When an interstitial K atom in Ga₃AlP₄ (space group P-43m, No. 215) (ordered alloy) is calculated with r2SCAN (remark: this charge state isn't settled), the Bader charge on K for defect charge state q = -1 is 0.71 e. We ran r2SCAN on K on the Zn site in Zn₄SeS₃ (space group P-43m, No. 215) (ordered alloy) and found that its Bader charge on K for defect charge state q = -1 is 0.76 e.